Computed values

1. two-atom system of uncharged Sc and Zr in free space, spin treatment: unrestricted, state: lowest found: scalar-relativistic ωB97M-V (remark: unlike r2SCAN's) number of spin-up minus spin-down electrons with the atoms 1.4 Å apart 1, number of spin-up minus spin-down electrons with the atoms 2.2 Å apart 1